Calculated properties

With r²SCAN+rVV10, we obtain for the reaction O-H* + MoOCl4 → O-MoOCl3* + HCl on amorphous TiO2 film surface with an areal OH density of 4.1/nm² (1.46 nm² supercell) (remark: one patch of a glass that a learned potential made) a length of the new Mo-O bond in the product of 1.76 Å.
Calculations on the reaction MoOCl4 → MoOCl2* + Cl* + Cl* (in which further bonds part too, opening one of the surface's Si-O bonds) on dried a-SiO2 with strained, exposed Si sites and 1.4 free OH/nm² (1.45 nm² supercell) with r²SCAN+rVV10 (remark: one patch of a glass that a learned potential made; other bonds change too; the slab has a lower form) yield a length of the new Mo-O bond in the product of 1.87 Å and a length of the new Cl-Si bond in the product of 2.03 Å.